{"formula": "cubic Ti6Ga2O", "sg": "Fm-3m", "xc": "r2SCAN meta-GGA", "formation energy [eV per atom]": -0.96}
{"formula": "Zr2NiP", "sg": "Amm2", "xc": "GAM", "formation energy [eV per atom]": -0.81}
{"formula": "tetragonal CsLiHgTe2", "sg": "I-4m2", "xc": "r2SCAN meta-GGA", "formation energy [eV per atom]": -0.93}
{"formula": "CaBi2S2O2", "sg": "Cm", "xc": "DFT (PBEsol)", "formation energy [eV per atom]": -1.23}